Crystal & Space group & Case & Functional & Remark & Result \\
\hline
dissociation of adsorbed CH₃CH₂I into adsorbed CH₂CH₂I and H on CO-precovered Ru(0001) (9.8 CO per nm²) & - & periodic surface cell of 1.02 square nanometres & RPBE//rev-vdW-DF2 & not checked against measurements; an adsorbed state may be short-lived & energy change of the surface reaction, each species adsorbed on its own 1.43 eV \\
Si(110) surface with all other sites capped by H & - & band of the wag of AsH2 bonded to Ge (mixed with the bend of GeH bonded to Ge and two Si; rock of AsH2 bonded to Ge; one mode per cell) at the reacting site after the step AsH3(g) → AsH2* + H* (at two bonded surface atoms (bare Ge and bare Ge)), slab model with a cell area of 1.3 nm² & rev-vdW-DF2 & the product may have lower forms & vibrational frequency in the harmonic approximation 547 1/cm \\
beta-Si3N4 & P63/m & Ge on Si's site next to Si on N's site, charge +2, spin 1/2, on the N site with 3 Si at a mean 1.74 Å, about Cs symmetry, nucleus: N with 3 Si at 1.74 to 1.75 Å, 2.74 Å from the atom with the most spin, mean of 2 alike & r2SCAN on HSE06 geometries & in a test radical the isotropic part was over 25% off the all-electron value & ¹⁴N isotropic hyperfine coupling constant 15.4 MHz; ¹⁴N anisotropic hyperfine constant b (A∥ = a + 2b) 4.14 MHz \\
hafnium orthosilicate & I4₁/amd & Cu on the Hf site, charge 0, spin 3/2, about Cs symmetry, nucleus: Si with 4 O at 1.57 to 1.67 Å, 3.49 Å from the atom with the most spin & DD-PBE0 on HSE06 geometries & a lower, rearranged state exists; the ground state is unsure; the isotropic part lacks core polarization & isotropic ²⁹Si hyperfine parameter A_iso 9.51 MHz; anisotropic part b of the silicon-29 hyperfine interaction (where A∥ = a + 2b) -0.25 MHz \\